Calculated properties

At the PBEsol on HSE06 geometries level, a vacancy of O next to a vacancy of O in hexagonal La2O3 (P-3m1) (charge -2, spin 1, on the O site with 6 La at a mean 2.73 Å and the O site with 4 La at a mean 2.39 Å, about Cs symmetry) shows a net spin on all the La atoms of 1.34 electrons and a net spin on all the O atoms of 0.66 electrons.